Calculated properties

At the ensemble Monte Carlo (on r²SCAN's valleys corrected by HSE06) level, AlCdSbTe [R3m] shows a mean velocity of electrons over their first 50 nm at 100 kV/cm of 3.28 10⁷ cm/s and a drift velocity of electrons at 100 kV/cm of 0.73 10⁷ cm/s.
According to ensemble Monte Carlo (on r²SCAN's valleys corrected by HSE06), GaZnAgSe3 [Cm] has a mean velocity of electrons over their first 50 nm at 100 kV/cm of 4.05 10⁷ cm/s and a drift velocity of electrons at 100 kV/cm of 0.94 10⁷ cm/s.
According to ensemble Monte Carlo (on r²SCAN's valleys corrected by HSE06), LiCuGa2S4 [I-4] has a mean velocity of electrons over their first 50 nm at 100 kV/cm of 1.72 10⁷ cm/s and a drift velocity of electrons at 100 kV/cm of 1.45 10⁷ cm/s.
According to ensemble Monte Carlo (on r²SCAN's valleys corrected by HSE06), Ga2BaSiS6 [P1] has a mean velocity of electrons over their first 50 nm at 100 kV/cm of 0.747 10⁷ cm/s and a drift velocity of electrons at 100 kV/cm of 0.77 10⁷ cm/s.
According to ensemble Monte Carlo (on r²SCAN's valleys corrected by HSE06), BaSrMgAs2 [Cmc21] has a mean velocity of electrons over their first 50 nm at 100 kV/cm of 1.77 10⁷ cm/s and a drift velocity of electrons at 100 kV/cm of 1.00 10⁷ cm/s.
At the ensemble Monte Carlo (on r²SCAN's valleys corrected by HSE06) level, Zn2CdMg2Te5 [I-4m2] shows a mean velocity of electrons over their first 50 nm at 100 kV/cm of 2.96 10⁷ cm/s and a drift velocity of electrons at 100 kV/cm of 0.74 10⁷ cm/s.
According to ensemble Monte Carlo (on r²SCAN's valleys corrected by HSE06), ZnCdTe2 [I-42d] has a mean velocity of electrons over their first 50 nm at 100 kV/cm of 4.12 10⁷ cm/s and a drift velocity of electrons at 100 kV/cm of 0.53 10⁷ cm/s.
According to ensemble Monte Carlo (on r²SCAN's valleys corrected by HSE06), zinc-blende ZnSe [F-43m] (bands: hse06, direction: fastest, kelvin: 300, field: 100, length: 50) has a mean velocity of electrons over their first 50 nm at 100 kV/cm of 3.42 10⁷ cm/s and an electron mobility along the field by Monte Carlo of 870 cm²/(V s).
According to ensemble Monte Carlo (on r²SCAN's valleys corrected by HSE06, with an input set by hand), ZnHg2S3 [Cmc2_1] (bands: hse06, direction: fastest, kelvin: 300, field: 100, length: 50, deformation: 3) (remark: with an input chosen by hand) has a mean velocity of electrons over their first 50 nm at 100 kV/cm of 2.91 10⁷ cm/s and an electron mobility along the field by Monte Carlo of 750 cm²/(V s).
At the ensemble Monte Carlo (on r²SCAN's valleys corrected by HSE06, with an input set by hand) level, LiBeP [P4/nmm] (bands: hse06, direction: fastest, kelvin: 300, field: 100, length: 50, screening: 0.0171) (remark: with an input chosen by hand) shows a mean velocity of electrons over their first 50 nm at 100 kV/cm of 2.33 10⁷ cm/s and an electron mobility along the field by Monte Carlo of 1300 cm²/(V s).
According to ensemble Monte Carlo (on r²SCAN's valleys corrected by HSE06), CdAg2SiSe3S [P1] (bands: hse06, direction: fastest, kelvin: 300, field: 100, length: 50) has a mean velocity of electrons over their first 50 nm at 100 kV/cm of 2.66 10⁷ cm/s and an electron mobility along the field by Monte Carlo of 550 cm²/(V s).
At the ensemble Monte Carlo (on r²SCAN's valleys corrected by HSE06) level, Mg2Zn3SeS4 [I-4m2] shows a mean velocity of electrons over their first 50 nm at 100 kV/cm of 1.77 10⁷ cm/s and a drift velocity of electrons at 100 kV/cm of 1.79 10⁷ cm/s.
According to ensemble Monte Carlo (on r²SCAN's valleys corrected by HSE06), inverse spinel magnesium indium sulfide [Imma] (bands: hse06, direction: fastest, kelvin: 300, field: 100, length: 50) has a mean velocity of electrons over their first 50 nm at 100 kV/cm of 2.44 10⁷ cm/s and an electron mobility along the field by Monte Carlo of 510 cm²/(V s).
According to ensemble Monte Carlo (on r²SCAN's valleys corrected by HSE06), Zn2CdMgSe4 [I-42m] has a mean velocity of electrons over their first 50 nm at 100 kV/cm of 2.93 10⁷ cm/s and a drift velocity of electrons at 100 kV/cm of 1.09 10⁷ cm/s.
According to ensemble Monte Carlo (on r²SCAN's valleys corrected by HSE06), chalcopyrite silver gallium telluride has a mean velocity of electrons over their first 50 nm at 100 kV/cm of 4.36 10⁷ cm/s and a drift velocity of electrons at 100 kV/cm of 0.36 10⁷ cm/s.
According to ensemble Monte Carlo (on r²SCAN's valleys corrected by HSE06), AgBS2 [I-42d] has a mean velocity of electrons over their first 50 nm at 100 kV/cm of 1.81 10⁷ cm/s and a drift velocity of electrons at 100 kV/cm of 1.62 10⁷ cm/s.
According to ensemble Monte Carlo (on r²SCAN's valleys corrected by HSE06, with an input set by hand), Zn3BeS4 [I-42m] (bands: hse06, direction: fastest, kelvin: 300, field: 100, length: 50, height: 1.0) (remark: with an input chosen by hand) has a mean velocity of electrons over their first 50 nm at 100 kV/cm of 1.75 10⁷ cm/s and an electron mobility along the field by Monte Carlo of 390 cm²/(V s).
According to ensemble Monte Carlo (on r²SCAN's valleys corrected by HSE06), Ga2Mg2Te5 [P-3m1] (bands: hse06, direction: fastest, kelvin: 300, field: 100, length: 50) has a mean velocity of electrons over their first 50 nm at 100 kV/cm of 2.58 10⁷ cm/s and an electron mobility along the field by Monte Carlo of 780 cm²/(V s).
According to ensemble Monte Carlo (on r²SCAN's valleys corrected by HSE06), HgMg3S4 [P-43m] has a mean velocity of electrons over their first 50 nm at 100 kV/cm of 1.38 10⁷ cm/s and a drift velocity of electrons at 100 kV/cm of 1.52 10⁷ cm/s.
According to ensemble Monte Carlo (on r²SCAN's valleys corrected by HSE06, with an input set by hand), CdCu2SiSe4 [I-42m] (bands: hse06, direction: fastest, kelvin: 300, field: 100, length: 50, deformation: 2) (remark: with an input chosen by hand) has a mean velocity of electrons over their first 50 nm at 100 kV/cm of 3.08 10⁷ cm/s and an electron mobility along the field by Monte Carlo of 1200 cm²/(V s).
At the ensemble Monte Carlo (on r²SCAN's valleys corrected by HSE06) level, ZnMgSe2 [Pmn2_1] shows a mean velocity of electrons over their first 50 nm at 100 kV/cm of 2.57 10⁷ cm/s and a drift velocity of electrons at 100 kV/cm of 1.36 10⁷ cm/s.
According to ensemble Monte Carlo (on r²SCAN's valleys corrected by HSE06), orthorhombic lithium thiogallate has a mean velocity of electrons over their first 50 nm at 100 kV/cm of 0.97 10⁷ cm/s and a drift velocity of electrons at 100 kV/cm of 1.01 10⁷ cm/s.
According to ensemble Monte Carlo (on r²SCAN's valleys corrected by HSE06), wurtz-stannite CdAg2GeS4 has a mean velocity of electrons over their first 50 nm at 100 kV/cm of 2.53 10⁷ cm/s and a drift velocity of electrons at 100 kV/cm of 1.24 10⁷ cm/s.
According to ensemble Monte Carlo (on r²SCAN's valleys corrected by HSE06), chalcopyrite ZnGeAs2 [I-42d] has a mean velocity of electrons over their first 50 nm at 100 kV/cm of 4.82 10⁷ cm/s and a drift velocity of electrons at 100 kV/cm of 0.55 10⁷ cm/s.
According to ensemble Monte Carlo (on r²SCAN's valleys corrected by HSE06, with an input set by hand), AlCuSeS [I2_12_12_1] (bands: hse06, direction: fastest, kelvin: 300, field: 100, length: 50, height: 0.93) (remark: with an input chosen by hand) has a mean velocity of electrons over their first 50 nm at 100 kV/cm of 2.06 10⁷ cm/s and an electron mobility along the field by Monte Carlo of 740 cm²/(V s).
At the ensemble Monte Carlo (on r²SCAN's valleys corrected by HSE06, with an input set by hand) level, MgBaTe2 [Pnma] (bands: hse06, direction: fastest, kelvin: 300, field: 100, length: 50, deformation: 0.5) (remark: with an input chosen by hand) shows a mean velocity of electrons over their first 50 nm at 100 kV/cm of 0.54 10⁷ cm/s and an electron mobility along the field by Monte Carlo of 56 cm²/(V s).
At the ensemble Monte Carlo (on r²SCAN's valleys corrected by HSE06) level, HgMg2Se3 [Cc] shows a mean velocity of electrons over their first 50 nm at 100 kV/cm of 2.21 10⁷ cm/s and a drift velocity of electrons at 100 kV/cm of 1.24 10⁷ cm/s.
According to ensemble Monte Carlo (on r²SCAN's valleys corrected by HSE06), MgCu2SiSe3S [Cm] has a mean velocity of electrons over their first 50 nm at 100 kV/cm of 2.31 10⁷ cm/s and a drift velocity of electrons at 100 kV/cm of 0.93 10⁷ cm/s.
According to ensemble Monte Carlo (on r²SCAN's valleys corrected by HSE06), CdZn3S4 [P-43m] has a mean velocity of electrons over their first 50 nm at 100 kV/cm of 2.21 10⁷ cm/s and a drift velocity of electrons at 100 kV/cm of 1.57 10⁷ cm/s.
At the ensemble Monte Carlo (on r²SCAN's valleys corrected by HSE06) level, AgMgInSe3 [Cm] shows a mean velocity of electrons over their first 50 nm at 100 kV/cm of 3.33 10⁷ cm/s and a drift velocity of electrons at 100 kV/cm of 0.99 10⁷ cm/s.
According to ensemble Monte Carlo (on r²SCAN's valleys corrected by HSE06), Ga2GeS [I-42d] has a mean velocity of electrons over their first 50 nm at 100 kV/cm of 4.52 10⁷ cm/s and a drift velocity of electrons at 100 kV/cm of 0.90 10⁷ cm/s.
At the ensemble Monte Carlo (on r²SCAN's valleys corrected by HSE06, with an input set by hand) level, ZnMg4Se5 [I-4] (bands: hse06, direction: fastest, kelvin: 300, field: 100, length: 50, height: 1.34) (remark: with an input chosen by hand) shows a mean velocity of electrons over their first 50 nm at 100 kV/cm of 2.00 10⁷ cm/s and an electron mobility along the field by Monte Carlo of 400 cm²/(V s).